DFT results

formula; space group; case; method; remark; result
Pb4Zn2Se5Te; P-3m1; on the lattice of Pb4Cd2Se5Te; PBEsol; -; density of states within about 0.4 eV of the Fermi level 0.089 states/eV per atom
IrWO4; I41md; -; PBEsol; doubtful: two programs disagree under PBEsol; "density of states within about 0.4 eV of the Fermi level 0.341 states/eV per atom; largest spin moment on one atom 0.509 μB"
Lu3Ni2O6; I4/mmm; on the lattice of La3Ni2O6; PBEsol+SOC; -; "density of states within about 0.4 eV of the Fermi level 0.396 states/eV per atom; largest orbital moment on one atom, in size 0.025 μB"
LaZn3Si; Fmm2; -; r2SCAN; -; density of states within about 0.4 eV of the Fermi level 0.273 states/eV per atom
Pt4Zn6LiAu; I4/mmm; -; HSE12s; -; density of states within about 0.4 eV of the Fermi level 0.192 states/eV per atom
V9Ti2Re; Cmmm; +3% biaxial strain in the (010) plane, other dimensions held; HSE06; -; "density of states within about 0.4 eV of the Fermi level 1.047 states/eV per atom; energy relative to the unstrained cell 31.22 meV/atom; mean in-plane stress, positive in tension 11.04 GPa"
HfSi2GeSe8; Cmm2; -; LDA; -; density of states within about 0.4 eV of the Fermi level 0.443 states/eV per atom
TiMnAl2; P4/mmm; -; LDA (VWN); -; "density of states within about 0.4 eV of the Fermi level 0.783 states/eV per atom; spin polarisation near the Fermi level -19.64 %; largest spin moment on one atom 2.155 μB"
In3N2P; P3m1; +1% uniaxial strain along [11-20]; PBEsol; -; "density of states within about 0.4 eV of the Fermi level 0.075 states/eV per atom; energy relative to the unstrained cell 0.642 meV/atom; uniaxial stress, positive in tension 1.091 GPa"
MgSc2In3; P2/m; -; PBEsol; -; density of states within about 0.4 eV of the Fermi level 0.629 states/eV per atom
HgO2; Pa-3; at 10 GPa; WC; -; density of states within about 0.4 eV of the Fermi level 0.259 states/eV per atom
IrRhPt10; C2/m; +3% biaxial strain in the (001) plane; PBEsol; -; "density of states within about 0.4 eV of the Fermi level 1.531 states/eV per atom; mean in-plane stress, positive in tension 7.361 GPa"
Ti3Ta2NbMo3Al3; Cmm2; -; PBEsol; -; "density of states within about 0.4 eV of the Fermi level 0.562 states/eV per atom; shear modulus (Hill average) 78.93 GPa; Young's modulus (Hill average) 204.7 GPa; highest zone-centre vibration of the computed cell 328.5 cm⁻¹; energy of mixing from TiNbMoAl and TiTaMoAl in the P4mm structure 0.237 meV/atom; Poisson's ratio (Hill average) 0.296"
Zr4PN3; Pm-3m; -; LDA; -; "density of states within about 0.4 eV of the Fermi level 0.361 states/eV per atom; shear modulus (Hill average) 138.8 GPa; Young's modulus (Hill average) 346.0 GPa; highest zone-centre vibration of the computed cell 548.3 cm⁻¹; energy of mixing from ZrP and ZrN in the Fm-3m structure 347.2 meV/atom; Poisson's ratio (Hill average) 0.247"
CGe12Si3; P3m1; -; HSE06; -; density of states within about 0.4 eV of the Fermi level 0.037 states/eV per atom
MgAg4P2; P42/mnm; -; r2SCAN+D3(BJ); -; density of states within about 0.4 eV of the Fermi level 0.105 states/eV per atom
Ba3Hf2TiP6; C2/m; -; optB88-vdW; -; "density of states within about 0.4 eV of the Fermi level 0.253 states/eV per atom; energy of mixing from BaTiP2 and BaHfP2 in the R-3m structure 5.665 meV/atom"
BaPtSnGe2; Fmm2; -; LAK; doubtful: the average over energy may be far from the value at the Fermi level itself, and can even change the other way; density of states within about 0.4 eV of the Fermi level 0.330 states/eV per atom
Sc6TeSe12; R-3; -; r2SCAN; -; density of states within about 0.4 eV of the Fermi level 0.173 states/eV per atom
AgGeSiAs2P; P1; -; PBEsol; -; "density of states within about 0.4 eV of the Fermi level 0.192 states/eV per atom; highest zone-centre vibration of the computed cell 392.6 cm⁻¹; energy of mixing from AgGeSiP3 and AgGeSiAs3 in the Cm structure 8.224 meV/atom"
Pd6Au2Mg3Cd; I4mm; on the lattice of Pd6Au2Zn3Cd; PBEsol; -; density of states within about 0.4 eV of the Fermi level 0.248 states/eV per atom
Ba3SrZn4In4; Pm; -; PBEsol; -; "density of states within about 0.4 eV of the Fermi level 0.630 states/eV per atom; shear modulus (Hill average) 16.81 GPa; Young's modulus (Hill average) 43.26 GPa; highest zone-centre vibration of the computed cell 143.2 cm⁻¹; energy of mixing from BaZnIn and SrZnIn in the C2/m structure 5.069 meV/atom; Poisson's ratio (Hill average) 0.287"
BaCaNb2B8; Immm; -; HSEsol; -; density of states within about 0.4 eV of the Fermi level 0.228 states/eV per atom
Ta2Nb4C3N3; P3m1; -; PBEsol; -; "density of states within about 0.4 eV of the Fermi level 0.385 states/eV per atom; shear modulus (Hill average) 170.4 GPa; Young's modulus (Hill average) 436.5 GPa; elastic constant C11 598.5 GPa; elastic constant C12 201.0 GPa; elastic constant C13 185.0 GPa"
AlAu; P-3m1; 2 + 2 superlattice; SCAN+rVV10; -; density of states within about 0.4 eV of the Fermi level 0.329 states/eV per atom
Zr3O2S; P63/mmc; -; LDA; -; density of states within about 0.4 eV of the Fermi level 0.509 states/eV per atom
ZrTiAu2Al2; C2/m; -; HSE06; -; "density of states within about 0.4 eV of the Fermi level 0.565 states/eV per atom; highest zone-centre vibration of the computed cell 342.3 cm⁻¹"
AlB2P3; P3m1; at 2.5 GPa; LDA; -; density of states within about 0.4 eV of the Fermi level 0.130 states/eV per atom
IrSn2; Fm-3m; -; optB86b-vdW; -; density of states within about 0.4 eV of the Fermi level 0.454 states/eV per atom
Ta2AlC; Cm; -; r2SCAN; -; "density of states within about 0.4 eV of the Fermi level 0.287 states/eV per atom; highest zone-centre vibration of the computed cell 695.0 cm⁻¹"
ThCr2Si2-type GdIr2Si2; -; +2% biaxial strain in the (001) plane, other dimensions held; HSE06; -; "density of states within about 0.4 eV of the Fermi level 0.246 states/eV per atom; largest spin moment on one atom 7.141 μB; energy relative to the unstrained cell 19.14 meV/atom; mean in-plane stress, positive in tension 8.874 GPa"
PdAlSn; F-43m; -; TPSS; -; density of states within about 0.4 eV of the Fermi level 0.323 states/eV per atom